[DFT (PBEsol)] ordered Mg₀.₇₅Zn₀.₂₅O (space group P6̄m2), +1% uniaxial strain along [11-20]: E(ε) − E(0) = 0.294 meV per atom, uniaxial stress (+ tensile, − compressive) = 0.914 GPa
[hybrid DFT (HSE06)] ordered Ba₀.₇₅Ca₀.₂₅Si₂ (space group R32) (remark: doubtful: the gap is so narrow that the bands may be inverted): CBM effective mass = 0.37 m0
[DFT (PBEsol)] Au2 Cd1 S4 Si1 (space group I4̄2m): ΔHf = -0.32 eV per atom
[PET-OMAD-S (machine-learned potential)] Ag1 Au1 Mg2 (space group I4̄m2): ΔHf = -0.39 eV per atom
[Stillinger-Weber (force field)] ordered Cd₀.₈Hg₀.₂Se (space group I4̄m2): elastic stiffness constant C44 = 32.61 GPa, Hill-averaged Poisson ratio = 0.273, longitudinal wave speed cL in a polycrystal = 3.817 km/s, polycrystalline shear wave velocity = 2.132 km/s, ΘD (elastic) = 233.4 K
[DFT (PBEsol)] B1 Cu1 O1 Se1 (space group Cc), at 3 GPa: average volume per atom = 12.2 Å^3/atom
[MACE-MPA-0 (machine-learned potential)] Nb2 Pt3 Ta1 (space group P4/mmm): average volume per atom = 16.4 Å^3/atom
[PET-OMat-S (machine-learned potential)] Rh1 Sc3 Zn2 (space group P4/mmm): ΔHf = -0.59 eV per atom
[PET-OMat-S (machine-learned potential)] ordered Sc₀.₅Al₀.₅N (space group P3m1), at 2.5 GPa: average volume per atom = 12.4 Å^3/atom
[OFR2] Pd2 Ta1 Zn1 (space group P4/mmm): average volume per atom = 14.8 Å^3/atom
[DFT (PBEsol)] Al2 Nb1 Ta3 V6 (space group R3m): longitudinal wave speed cL in a polycrystal = 5.616 km/s, polycrystalline shear wave velocity = 2.868 km/s, ΘD (elastic) = 389.6 K
[PET-MAD-S 1.6 (machine-learned potential)] Al2 O6 W1 (space group P3̄1m): elastic stiffness constant C44 = 218.2 GPa, Hill-averaged Poisson ratio = 0.224, longitudinal wave speed cL in a polycrystal = 8.580 km/s, polycrystalline shear wave velocity = 5.117 km/s, ΘD (elastic) = 801.6 K